Calculated properties

According to rev-vdW-DF2//r²SCAN+rVV10, CO on unpassivated amorphous InGaZnO₄ (coverage 0.86 per nm², intact) (remark: not checked against measurements; one small patch, and a learned potential made the glass; a bond of the surface opens) has an adsorption energy E_ads (negative = exothermic) of -1.07 eV.
At the r²SCAN+rVV10//rev-vdW-DF2 level, Rh(acac)(cod) adsorbed on Rh(211) precovered with 11.2 H per nm² (1.78 nm² cell, acac: acetylacetonate, cod: 1,5-cyclooctadiene) (remark: the same calculation in rev-vdW-DF2 missed its lab check on clean surfaces; the slab's lower magnetic state isn't used) shows an E_ads (negative if bound) of -2.73 eV and a change in adsorption energy relative to the clean surface (positive = weaker binding) of 0.89 eV.
At the RPA@PBEsol//r²SCAN+rVV10 level, MeOH adsorbed on hydroxylated monoclinic HfO2(-111), with 2.3 terminal OH and 2.3 bridging OH per nm² (coverage 0.76 per nm², intact) (remark: not checked against measurements) shows an adsorption energy E_ads (negative = exothermic) of -1.31 eV.
At the r²SCAN+rVV10 level, 1,2,4-triazole adsorbed on hydroxylated monoclinic ZrO2(-111), with 4.5 bridging OH per nm² (coverage 0.75 per nm², intact) (remark: not checked against measurements) shows an adsorption energy E_ads (negative = exothermic) of -1.46 eV.
At the RPBE level, PH₃ on an otherwise clean Mo(110) surface (coverage 0.89 per nm², intact) (remark: the same calculation in r2SCAN+rVV10 missed its lab check; at best metastable, as a reacted form is lower in r2SCAN+rVV10) shows an adsorption energy E_ads (negative = exothermic) of 0.04 eV.
At the r²SCAN+rVV10 level, tetramethylethylenediamine adsorbed on bare Cu(111) (coverage 0.67 per nm², intact) (remark: this method missed its lab check) shows an adsorption energy E_ads (negative = exothermic) of -1.60 eV.
At the r²SCAN+rVV10 level, Ta(NMe2)5 adsorbed on bare β-Ga2O3(010) (coverage 0.73 per nm², intact) (remark: not checked against measurements; partly dissociated, with a bond stretched by over 18%; the surface is metastable, as it has a lower form; at best metastable, as a reacted form is lower in r2SCAN+rVV10) shows an adsorption energy E_ads (negative = exothermic) of -3.50 eV.
At the ωB97M-V//r²SCAN+rVV10 level, RuO4 adsorbed on amorphous Si3N4 with 4.3 NH2 and 4.3 NH per nm² (coverage 0.86 per nm², intact) (remark: not checked against measurements; one small patch, and a learned potential made the glass; the surface is metastable, as it has a lower form; a bond of the surface opens) shows an adsorption energy E_ads (negative = exothermic) of -2.09 eV.